First-principles data

compound, case, method, remark, result
dissociation of SiHOC(CF₃)(CHC(CF₃)(O))* into hfac* and SiH* on the Ir(111) surface, hfac: hexafluoroacetylacetonate, rev-vdW-DF2, not checked against measurements, reaction energy (each species adsorbed separately) 0.31 eV
"polar orthorhombic (Pca21) Hf0.5Zr0.5O2 with Y on 6.25% of the cation sites, Sc on 6.25% of the cation sites and compensating vacancies on 3.12% of the O sites", "stress-free, one quasi-random Hf14Zr14Y2Sc2O62 cell, uniform polarization reversal with the polar and spacer layers swapping roles", HSE06 on r2SCAN+rVV10 geometries, not checked against measurements; the polar phase is strongly distorted, switching barrier 37.7 meV per formula unit
c-BP, "Naᵢ defect, q = +1, defect density 1×10²⁰ cm⁻³, without phonon-carrier scattering", HSE06 (partly with r2SCAN force constants) + T-matrix and Boltzmann transport, the same calculation in r2SCAN missed its lab check on dopants that give free carriers, "lattice thermal conductivity at 300 K (with only the defect's force-constant change, as if it had no mass) 314 W/(m K)"
amorphous SiO2 with 4.1 OH per nm², "Si atom (in C8H11O2Si; bonded to 2 O and C, and to O of the surface) of the adsorbed product of the step O-H* + SiPh(OMe)3 → O-SiPh(OMe)2* + MeOH, coverage 0.69 per nm²", HSE06 ΔSCF on r2SCAN+rVV10 geometries, "not checked against measurements; one small patch, and a learned potential made the glass; the surface is metastable, as it has a lower form; the product may have lower forms", core-level Si 2p3/2 binding-energy shift (relative to Si bonded to 3 O and C in gaseous SiPh(OMe)3) 0.68 eV
W(100) slab with a single Ga-for-W substitution at 3.1 Å depth, -, rev-vdW-DF2, -, height of Ga above the clean surface's top atoms -3.11 Å; displacement of Ga from the lattice site 0.04 Å; distance from Ga to the nearest W 2.72 Å; Bader charge of Ga 0.01 e; largest displacement of a host atom 0.08 Å
splitting of chemisorbed SiCl₂F into adsorbed SiCl₂ and a fluorine adatom on Si-terminated Mo₃Si(110), -, r2SCAN+rVV10//rev-vdW-DF2, the same calculation in rev-vdW-DF2 missed its lab check, activation barrier from the adsorbed reactant 0.73 eV
zinc-blende SiGe, "Bᵢ defect, an ordered alloy, charge 0, spin 1/2, about Cs symmetry, nucleus: B with 2 Si at 1.95 to 1.96 Å and 1 Ge at 1.98 Å, part of the defect, 1.98 Å from the atom with the most spin", PBEsol on HSE06 geometries, "this charge is never the stable one; rough, as it's sensitive to the k-mesh", isotropic ¹¹B hyperfine coupling a 0.52 MHz; axial ¹¹B hyperfine coupling b (A∥ = a + 2b) 1.06 MHz
"CH₃CCH* → CH₃CC* + H* on C49 TiSi₂(021) (Si-terminated, a < c < b setting)", -, optB88-vdW//rev-vdW-DF2, not checked against measurements, reaction energy (each species adsorbed separately) 0.04 eV